compound; space group; method; result
RbNiRhF6; P312; r2SCAN+U shifted to the HSE06 gap; "n⊥c (λ = 589 nm) 1.53; refractive index for 589 nm light polarised parallel to the c-axis 1.50"
triclinic C40H28O2P2; P-1, no. 2; r2SCAN+rVV10 shifted to the HSE06 gap; "principal refractive index at 589 nm (axis inclined 53° to c) 1.83; n(589 nm) at 35° from the b axis 1.95; 589 nm refractive index along an indicatrix axis inclined at 42° to a 2.32"
C22H30N12O8Zn; P-1; r2SCAN+rVV10 shifted to the HSE06 gap; "n(589 nm) at 46° from the b axis 1.57; 589 nm refractive index along an indicatrix axis inclined at 25° to a 1.84; principal refractive index at 589 nm (axis inclined 34° to c) 1.89"
rhombohedral PaNBr; R-3m, no. 166; r2SCAN+rVV10 shifted to the HSE06 gap; "n⊥c (λ = 589 nm) 1.38; refractive index for 589 nm light polarised parallel to the c-axis 0.85"
triclinic TcHg2F6; P-1, no. 2; r2SCAN shifted to the HSE06 gap; "589 nm refractive index along an indicatrix axis inclined at 33° to a 1.78; n(589 nm) at 36° from the b axis 1.82; principal refractive index at 589 nm (axis inclined 30° to c) 2.14"
hexagonal lanthanum oxytelluride; P6_3/mmc, no. 194; r2SCAN shifted to the HSE06 gap; "n⊥c (λ = 589 nm) 2.55; refractive index for 589 nm light polarised parallel to the c-axis 2.64"
Cu2Mg3Cl8; C2/m; r2SCAN+rVV10 shifted to the HSE06 gap; "RI at 589 nm (almost normal to the bc plane) 1.78; principal refractive index at 589 nm (axis inclined 4° to c) 1.81; b-axis refractive index at 589 nm 1.81"
monoclinic TiFeBi2O6; Pm, no. 6; r2SCAN+U shifted to the HSE06 gap; "589 nm refractive index along an indicatrix axis inclined at 12° to a 2.42; b-axis refractive index at 589 nm 2.48; principal refractive index at 589 nm (axis inclined 13° to c) 2.50"